Calculated properties

Crystal  Space group  System  Method  Remark  Result
SiO2 on Si0.5Ge0.5(001) strained to Si  -  mean line of the regular Si atoms inside the amorphous SiO2 in a stack  PBEsol ΔSCF on HSE06 geometries  one small model of the interface; the alloy is an ordered stand-in; includes this model's interface dipole  Si 2p BE referenced to the Si0.5Ge0.5 VBM (calibrated to a single experimental peak) 103.98 eV
MgCu4In  F-43m, no. 216  r2SCAN-optimized geometry  GGA-PBEsol  -  specific Sharvin conductance, (001) plane 0.843 ×10¹⁵ S/m²; specific Sharvin conductance, (110) plane 0.888 ×10¹⁵ S/m²; specific Sharvin conductance, (111) plane 0.851 ×10¹⁵ S/m²
glassy InGaZnO4  -  O atom (bonded to 2 In and 2 Zn; 3.15 Å from the defect) at an O vacancy (charge +2; the missing O was bonded to 3 In and 1 Zn; nearest metals In at 2.2 Å, In at 2.4 Å, Zn at 2.5 Å, In at 2.5 Å and Zn at 3.1 Å)  LAK on r²SCAN geometries  such values missed their lab check; a learned potential made the glass; the sign means little, as η is near 1  ¹⁷O quadrupole coupling C_Q (eQV_zz/h) 3.42 MHz
gas-phase reaction Al(CH3CH(CH2)CH3)2Br → AlBr + CH3CH(CH3)CH2CH2CH(CH3)CH3  -  -  optB88-vdW//PBE0-D3(BJ)  not checked against measurements  heat of reaction, ΔH, at 298 K 81.5 kJ/mol